First-principles data

r2SCAN predicts that monoclinic CaAu7In2Si2 (C2/m) has an imaginary dielectric function ε2 (interband only) at 0.5 eV of 70, an imaginary dielectric function ε2 (interband only) at 0.75 eV of 42, an imaginary dielectric function ε2 (interband only) at 1 eV of 35, an imaginary dielectric function ε2 (interband only) at 1.25 eV of 30, an imaginary dielectric function ε2 (interband only) at 1.5 eV of 29 and an imaginary dielectric function ε2 (interband only) at 2 eV of 18.